Simulation summary

* Ag2CaNI (P4/mmm), on the lattice of Na2CaNI: DFT (PBE) avg. NN distance rNN 2.626 angstrom, average nearest-neighbor distance at the 2-coordinate Ag site 2.482 angstrom
* CrSbI (P-6m2, #187): rev-vdW-DF2 E_form 0.05 eV atom⁻¹
* InAlSb2 (P-4m2): DFT (PBE) B0 43 GPa
* double perovskite BaLaMn2O6, no spin: DFT (PBEsol) density of states N(E) averaged over approximately EF ± 0.2 eV 1.150 states/eV per atom
* SnHfS2Te2 (Pm, #6): optB88-vdW E_form -0.79 eV atom⁻¹
* GeSiO4 (P21), -3.6% biaxial strain in the (100) plane: PBE+D3 theoretical minimum direct band gap 4.041 eV
* ScSb (Fm-3m, #225), at 16 GPa: DFT-LDA density of states N(E) averaged over approximately EF ± 0.2 eV 0.174 states/eV per atom, mean Fermi velocity ⟨vF⟩ 7.822 10⁵ m/s
* Mg2AgSn2 (I4_1/amd, #141): DFT (PBEsol) density of states N(E) averaged over approximately EF ± 0.2 eV 0.417 states/eV per atom